Formula & Space group & Functional & Remark & Result \\
\hline
CrMnB$_4$ & No. 191 & PET-OMat-S (machine-learned potential) & - & V/N 7.6 Å³ per atom \\
CdZnNaKSbP & No. 156 & DFT (LDA) & doubtful: the gap is so narrow that the bands may be inverted & harmonic mean of the directional hole effective masses 0.112 m₀ \\